First-principles data

With HSE06 on r²SCAN geometries, we obtain for an O atom (neighbours In at 2.10 Å (which has 6 O), In at 2.11 Å (6 O), Zn at 2.14 Å (5 O), In at 2.18 Å (4 O); 2.85 Å from the defect) at an O vacancy holding one H (charge 0; as H on metal; the missing O was bonded to 2 In and 1 Zn; nearest metals In at 2.1 Å, In at 2.2 Å, Zn at 2.8 Å, In at 3.5 Å and Zn at 3.7 Å) in a-InZnO (In:Zn = 2:1) (remark: not checked against measurements; a learned potential made the glass; it may ionize in a larger cell; this form is never the stable one in HSE06) an isotropic hyperfine interaction constant of the ¹⁷O nucleus of -81.0 MHz, a smallest-magnitude ¹⁷O A-tensor principal component of -69.0 MHz, a ¹⁷O hyperfine tensor eigenvalue of second-largest magnitude of -70.0 MHz and a principal ¹⁷O HFCC (largest in magnitude) of -105 MHz.